DFT results

tetragonal Ag (I4/mmm, no. 139) by PET-OMat-S (machine-learned potential) (remark: doubtful: the cell is unstable against strain in DFT) → elastic constant C11 81.09 GPa, elastic constant C12 95.11 GPa, elastic constant C13 86.08 GPa, elastic constant C33 98.37 GPa, elastic constant C44 46.10 GPa